First-principles data

HgBe2SeTe2 (Imm2) by PET-MAD-S 1.6+D3(BJ) (machine-learned potential) → formation enthalpy -0.40 eV/atom
Cs2O6IBr (Cm), -1% biaxial strain in the (001) plane by PBE0@PBE → computed band gap 5.13 eV